At the DFT (PBEsol) level, CsC4Bi (P-3m1) shows a magnetization M of 0.00 μ_B/atom. According to r2SCAN+rVV10, In2Sn3I2 (P-4m2) has a magnetization M of 0.00 μ_B/atom. According to DFT (r2SCAN), ordered BaTa0.5Nb0.5O3 (Fm-3m) (remark: the magnetic order is undecided) has a magnetization M of 0.00 μ_B/atom. According to r2SCAN+rVV10, Li2ZnIn (F-43m) has a magnetization M of 0.00 μ_B/atom. According to DFT (r2SCAN), Ba2Pb(BO3)2 (C2/m) has a magnetization M of 0.00 μ_B/atom. According to hybrid DFT (HSE06), magnesium tin nitride (Pmc21) has a magnetization M of 0.00 μ_B/atom. According to r2SCAN+rVV10, BaHgSiTe4 (I-4) has a magnetization M of 0.00 μ_B/atom. At the DFT (r2SCAN) level, CsYO2 (P63mc) shows a magnetization M of 0.00 μ_B/atom. At the DFT (r2SCAN) level, SrZrN2 (P4/nmm) shows a magnetization M of 0.00 μ_B/atom. At the DFT (r2SCAN) level, LaRhIn5 (P4/mmm) shows a magnetization M of 0.00 μ_B/atom. At the DFT (r2SCAN) level, Ni3RuAl4 (Im-3m) shows a magnetization M of 0.00 μ_B/atom. At the r2SCAN+rVV10 level, vacancy-ordered double perovskite potassium hexachlorotitanate (Fm-3m) shows a magnetization M of 0.00 μ_B/atom. At the hybrid DFT (HSE06) level, BaMgSi (Pnma) shows a magnetization M of 0.00 μ_B/atom. According to r2SCAN+rVV10, technetium heptoxide (Pbca) has a magnetization M of 0.00 μ_B/atom. According to vdW-DF-cx, ThBeSiC2 (P3m1) has a magnetization M of 0.00 μ_B/atom. According to r2SCAN+rVV10, ScCoSi2 (Cmcm) has a magnetization M of 0.00 μ_B/atom. At the r2SCAN+rVV10 level, Zn3Te4 (C2) shows a magnetization M of 0.00 μ_B/atom. At the DFT (PBEsol) level, ZrTc2 (Fd-3m) shows a magnetization M of 0.00 μ_B/atom. According to r2SCAN+rVV10, cesium hydride (Pm-3m) has a magnetization M of 0.00 μ_B/atom. At the DFT (r2SCAN) level, Nd2ThC3 (P-3m1) (remark: 4f moments left out) shows a magnetization M of 0.29 μ_B/atom. At the DFT (r2SCAN) level, scandium oxysulfide (P63/mmc) shows a magnetization M of 0.00 μ_B/atom. At the DFT (r2SCAN) level, Y5Se7 (C2/m) shows a magnetization M of 0.00 μ_B/atom. At the DFT (r2SCAN) level, Y3RhCu (R3) shows a magnetization M of 0.00 μ_B/atom. According to r2SCAN+rVV10, Ti2Si2N5 (R-3m) has a magnetization M of 0.00 μ_B/atom.